DFT results

* RbSn2IrS6 in #12: DFT (PBE) net moment 0.00 μB per atom
* Cu2O(SeO4) in #2: DFT (r2SCAN) net moment 0.12 μB per atom
* Rb4Co2F11 in I4mm: r²SCAN+U (remark: the magnetic order is undecided) net moment 0.06 μB per atom
* rubidium hydroxide in #38: DFT (r2SCAN) net moment 0.00 μB per atom
* Hf6NiGe2 in #87: DFT (r2SCAN) net moment 0.00 μB per atom
* CaCo2O4 in #227: r²SCAN+U net moment 0.00 μB per atom
* Sc5Pt8Al3 in #221: DFT (PBE) net moment 0.00 μB per atom
* Na3YV2O8 in P-3m1: r²SCAN+rVV10 net moment 0.00 μB per atom
* calcium cyanamide in #166: r²SCAN+rVV10 net moment 0.00 μB per atom
* Ti2MoB4 in Imm2: DFT (r2SCAN) net moment 0.00 μB per atom
* palladium(II) bromide in #166: r²SCAN+rVV10 net moment 0.00 μB per atom
* sodium tetrafluoroborate in #31: hybrid DFT (HSE06) net moment 0.00 μB per atom
* Rb5Ba2MnSi2 in Amm2: DFT (r2SCAN) net moment 0.01 μB per atom
* MnFeCo3 in #8: DFT (r2SCAN) net moment 2.37 μB per atom
* SnMoF6 in R-3: r²SCAN+U (remark: the magnetic order is undecided) net moment 0.25 μB per atom
* FeClF2 in #136: r²SCAN+U net moment 0.00 μB per atom
* Ni2MnBr6 in #162: r²SCAN+U (remark: the magnetic order is undecided) net moment 0.00 μB per atom
* CaSm2BeO5 in #62: hybrid DFT (HSE06) (remark: 4f moments left out) net moment 0.00 μB per atom
* La2Ni4Zn3 in R-3m: DFT (PBE) net moment 0.00 μB per atom
* CaCdS2 in F-43m: DFT (r2SCAN) net moment 0.00 μB per atom
* Ni2V5S10 in C2/m: DFT (r2SCAN) net moment 0.29 μB per atom
* RbPdCN in P4mm: r²SCAN+rVV10 net moment 0.00 μB per atom
* CN2S2Cl2 in Cmme: r²SCAN+D4 net moment 0.00 μB per atom
* CaBi2Te2Se2 in #166: rev-vdW-DF2 net moment 0.00 μB per atom